| crystal | space group | system | theory | remark | result |
|---|---|---|---|---|---|
| Ag1 Pd2 Sb1 | - | (110) film, with a thickness of about 9 Å, orientation given in the ordered crystal's own axes | r2SCAN meta-GGA | doubtful | DOS within ~0.2 eV of E_F 0.433 states/eV per atom |
| Cu5 Pd1 Pt1 | Cm, #8 | - | GGA-PBEsol | - | calculated band-gap energy 0.00 eV |
| Ba3 O6 Sb1 | R3̄, #148 | Si atom occupying a Sb lattice site, 1/4 substitution | GGA-PBEsol | - | DOS within ~0.4 eV of E_F 0.739 states/eV per atom |
| D03 Fe₃Ga | - | Co atom occupying a Fe lattice site (next to 8 Fe), 1/24 substitution | PET-OMat-S (machine-learned potential) | - | substitution energy 0.17 eV |
| La2PtAu3Al4 | P-4m2 | - | HSE06 hybrid DFT | - | DOS within ~0.4 eV of E_F 0.457 states/eV per atom |
| Cu2 Ga1 In1 O4 | P3̄m1, #164 | neutral Cu vacancy, relative to the pure elements, supercell of 32 atoms | DFT-LDA | doubtful: it includes the strain energy of another functional's geometry | formation enthalpy 1.41 eV |
| β-Cr₂N | P3̄1m, #162 | Fe atom occupying a Cr lattice site, doped with 16.7% iron | GGA-PBEsol | - | unit-cell edge length a 4.698 Å; unit-cell parameter c 4.375 Å; mean distance between the dopant and its 3 nearest neighbours 1.916 Å; relative change in volume per atom -0.668 % |
| Co4 Fe1 | P6̄m2, #187 | - | GGA-PBEsol | - | unit-cell edge length a 2.447 Å; unit-cell parameter c 19.98 Å |
| Ca5VO6 | C2/m | S substituting for O (site 1 of 2), 1 in 24 | HSE06 hybrid DFT | not the ground state | substitution energy 3.16 eV |
| Ga1 Ge2 Ni8 Si1 Sr4 | Pm, #6 | - | PET-OMat-S (machine-learned potential) | - | E_f -0.41 eV/atom |
| Mg2Cd2S3Se | Pmmm | - | r2SCAN meta-GGA | - | B_0 79 GPa |
| Ba1 Pb2 S3 | P3̄m1, #164 | - | DFT-LDA | - | E_f -1.14 eV/atom |
| C2 N3 Ti8(110) slab | C2/m, #12 | t_film = 10.2 Å | PET-OMAD-S (machine-learned potential) | - | surface energy σ 2.35 J/m2 |
| Ga4 S2 Se1 Te1 | Cm, #8 | - | PET-OMAD-S+D3(BJ) (machine-learned potential) | - | E_f -0.52 eV/atom |
| K2AgVS4 | Fddd | (010) surface, 6.4 Å film | HISS | doubtful: it includes the strain energy of another functional's geometry | surface energy σ 0.18 J/m2 |
| In1 Li2 Sc1 Te4 | Fdd2, #43 | - | HSE06 hybrid DFT | - | mixing enthalpy with respect to Pnnm LiScTe₂ and Pnnm LiInTe₂ 13.54 meV per atom |